Simulation summary

Calculations on the (111) facet of BeZnP4 (P4_1, no. 76) with DFT-r2SCAN (remark: may be polar) yield a surface energy of 0.95 J/m2.

With DFT-r2SCAN, we obtain for the (0001) facet of Cu2SeS (P3m1, no. 156) a surface energy of 0.29 J/m2.

With DFT-r2SCAN, we obtain for the (20-23) surface of HfTi2WC4 (P63/mmc) a surface energy of 3.05 J/m2.

With DFT-r2SCAN, we obtain for the (0001) surface of ZnMoN2 (P63/mmc) (remark: may be polar) a surface energy of 2.28 J/m2.

With DFT-r2SCAN, we obtain for the (100) facet of Ca4Nb2O9 (P2_1/c, no. 14) a surface energy of 1.12 J/m2.

Calculations on the (0001) surface of NaY2Al7C7 (R3m) with DFT-r2SCAN (remark: may be polar) yield a surface energy of 0.67 J/m2.

Calculations on the (320) facet of Al2CS (Pna2_1, no. 33) with DFT-r2SCAN (remark: may be polar) yield a surface energy of 1.50 J/m2.

With DFT-r2SCAN, we obtain for the (110) surface of Ti2FeCo3Ga2 (Pn-3m) a surface energy of 2.36 J/m2.

Calculations on the (211) surface of BeWO4 (Pm-3n) with DFT-r2SCAN yield a surface energy of 0.31 J/m2.

Calculations on the (110) surface of Sc7Pd40AlSn8 (I4/mmm) with DFT-r2SCAN yield a surface energy of 1.53 J/m2.

Calculations on the (110) facet of Sr12Al14O32Te (I-4, no. 82) with DFT-r2SCAN (remark: may be polar) yield a surface energy of 1.19 J/m2.

Calculations on the (11-1) facet of MgIrO4 (P2_1/c, no. 14) with DFT-r2SCAN yield a surface energy of 1.01 J/m2.

Calculations on the (110) surface of CoCu2In3 (Cmmm) with DFT-r2SCAN yield a surface energy of 1.10 J/m2.

Calculations on the (001) surface of CsKPd (Pnma) with DFT-r2SCAN yield a surface energy of 0.21 J/m2.

With DFT-r2SCAN, we obtain for the (10-11) facet of Ba4Zr3O9(TeO3) (R3m, no. 160) a surface energy of 1.06 J/m2.

Calculations on the (110) facet of Cs2Rb2PdTe2Cl2 (Cmmm, no. 65) with r2SCAN+rVV10 yield a surface energy of 0.37 J/m2.